First-principles data

PET-OMAD-S (machine-learned potential) predicts that Al8P5Sb3 (space group Pm, monoclinic) has a B_0 of 68 GPa.

r2SCAN gives Sn2SeS (space group C2/m, monoclinic) a lowest zone-center optical phonon frequency (negative if imaginary) of -73.14 cm^-1.

PET-OMat-S (machine-learned potential) predicts that TaV2MoP4 (space group Pmm2) has a formation energy of -0.79 eV/atom.

PBEsol gives Mg6TiO8 (space group Fm-3m) (-1.5% uniaxial strain along [001]) (remark: without LO-TO splitting) a highest optical phonon frequency at Γ of 653 cm^-1.

PBEsol predicts that α-lithia (-3% (110) biaxial strain) has a density of 2.157 g cm⁻³, a mean distance to the closest neighbouring atom of 1.929 Å, a shortest center-to-vertex distance in the O coordination polyhedron of 1.929 Å, a longest center-to-vertex distance in the O coordination polyhedron of 1.982 Å and a strain perpendicular to the (110) plane of 1.423 %. Experiment gives unstrained Li2O (Fm-3m) a density of 2 g/cm³ (293 K).

r2SCAN+rVV10 predicts that YAsO2S (space group P3m1, trigonal) has a V/N of 15.5 Å3/atom.

PBEsol predicts that δ′-niobium mononitride (space group P6_3/mmc, hexagonal) (under uniaxial strain of +1.5% in the [1-100] direction, other dimensions fixed) (remark: without LO-TO splitting) has a highest optical phonon frequency at Γ of 648 cm^-1.

vdW-DF3-opt1 gives In4NP2As (space group P-4m2, tetragonal) (remark: doubtful: it includes the strain energy of another functional's geometry) a formation energy of -0.08 eV/atom.

DD-RSH-CAM predicts that RbSrBi (space group P4/nmm, tetragonal) has a computed minimum direct band gap of 1.407 eV.

PBEsol gives Cu2HgTiSSe3 (space group Cm, monoclinic) a formation energy of -0.49 eV/atom.

r2SCAN predicts that rutile WO2 (space group P42/mnm) (-0.5% biaxial strain in the (100) plane) has an average DOS within approximately ±0.2 eV of the Fermi level of 0.236 states/eV per atom, an isotropically averaged Drude plasma energy of 4.053 eV, a direction-averaged ρλ of 17.92 10⁻¹⁶ Ω m², a strain-induced change in total energy of 0.703 meV atom⁻¹ and a mean biaxial stress (tension positive) of -2.047 GPa.

r2SCAN predicts that Ti2SiGe3 (space group Cm, monoclinic) has a formation energy of -0.24 eV/atom.